Compound  Space group  Case  Theory  Result
LaCa  No. 123  SL with (m, n) = (1, 1)  PBE+D3  electronic density of states near the Fermi level (within about 0.4 eV) 1.717 states/eV per atom
Mn6Zn2CN  P4/mmm  -  DFT (LDA)  electronic density of states near the Fermi level (within about 0.4 eV) 1.078 states/eV per atom; near-E_F spin polarization -13.57 %; largest local magnetic moment (spin contribution) 1.442 μ_B
Mg2CdAsP  Pmm2  1 + 1 superlattice  DFT-r2SCAN  electronic density of states near the Fermi level (within about 0.4 eV) 0.081 states/eV per atom
In₄N₂SbAs  No. 25  SL with (m, n) = (1, 1)  r²SCAN+D4  electronic density of states near the Fermi level (within about 0.4 eV) 0.236 states/eV per atom
Nb₂TiTaC₂  No. 156  SL with (m, n) = (1, 1)  vdW-DF-cx  electronic density of states near the Fermi level (within about 0.4 eV) 0.602 states/eV per atom
Ir₂RuW  No. 25  -  rSCAN  electronic density of states near the Fermi level (within about 0.4 eV) 0.582 states/eV per atom
Sn₂CoCuMn₂  No. 187  -  DFT-PBEsol  electronic density of states near the Fermi level (within about 0.4 eV) 0.741 states/eV per atom; near-E_F spin polarization -35.75 %; largest local magnetic moment (spin contribution) 3.146 μ_B
Ga₂Al₂N₂PAs  No. 6  SL with (m, n) = (3, 3)  DFT-r2SCAN  electronic density of states near the Fermi level (within about 0.4 eV) 0.084 states/eV per atom
cubic Laves phase Pd₂Sr  -  -  DFT-PBE  electronic density of states near the Fermi level (within about 0.4 eV) 0.460 states/eV per atom
Ga2NAs  Pmn21  -  optB88-vdW  electronic density of states near the Fermi level (within about 0.4 eV) 0.091 states/eV per atom
InTi₂N  No. 194  -  DFT-r2SCAN  electronic density of states near the Fermi level (within about 0.4 eV) 0.504 states/eV per atom
Nb₅TaC₃N₃  No. 157  SL with (m, n) = (1, 1)  DFT-PBEsol  electronic density of states near the Fermi level (within about 0.4 eV) 0.396 states/eV per atom